formula  space group  method  net moment [μB per atom]
LiCaVO4  P1  r²SCAN  0.00
Ti2SiB2  P63/mmc  r²SCAN  0.00
Co4NiPt  P-6  GGA-PBE  1.32
Re3Si4As3  Im-3m  GGA-PBE  0.00
NaB2CO5  P1  r²SCAN  0.00
Hf3B4C  P63/mmc  r²SCAN  0.00
Ti2NbAu  Fm-3m  r²SCAN  0.00
NaBeSb  P63/mmc  r2SCAN+rVV10  0.00
TiPdSi  Pnma  r²SCAN  0.00
Mn3BiSb2  P63/mmc  r²SCAN  1.91
Ba2SrBi2  P-3m1  r2SCAN+rVV10  0.00
K2Si5S11  P1  r²SCAN  0.00